DFT results

HSE06 + one-dimensional multiphonon theory predicts that a nearest-neighbor Mg_Si–V_Si pair in 4H-SiC (Si(k) and Si(k) sites, total magnetization 1 μ_B (q = -1) and 2 μ_B (q = -2), metastable structure at q = -2) (remark: the same atoms are lower as another defect; may be a broken-symmetry spin state; the spin is unsure; the pair isn't bound at some charges; from an extrapolated curve; other routes probably dominate; such values missed their lab check badly, and real capture can be far faster) has a direct MPE hole capture cross section at 300 K (initial charge -2) of 1.6e-18 cm², a direct MPE hole capture cross section at 150 K (initial charge -2) of 1e-18 cm², a direct MPE hole capture cross section at 450 K (initial charge -2) of 3.8e-18 cm², a hole trapping coefficient at 300 K via direct multiphonon emission, trap charge state -2 prior to capture of 1.4e-11 cm³/s and an activation energy of the hole capture cross section near 300 K for charge state -2 of 0.04 eV.